Calculated properties

substitutional In on the Nb site in amorphous NbN, mean of the per-site values
functional: r²SCAN
remark: not checked against measurements; a learned potential made the glass; some hops end in hardly any well; sites were chosen for an easy hop of the host's atom
migration energy for exchange with a neighbouring Nb vacancy: 0.56 eV